DFT results

Task: estimate the RPBE//r²SCAN+rVV10 result for m-HfO2(001) with 7.6 bridging OH nm⁻², after F substitution of 1.9 OH nm⁻² (1.05 nm² cell).
Answer: shift of the vacuum level from the unmodified surface (against the potential deep in the slab) 0.33 eV